At the r2SCAN+rVV10 level, the orthorhombic NiSi(001)/1T-PtTe2(0001) interface shows an ideal work of separation (W_sep) of 1.11 J m⁻², a minimum atom–atom distance between film and substrate of 2.40 Å and a contact potential difference Φ(NiSi) − Φ(PtTe2) of 0.228 eV.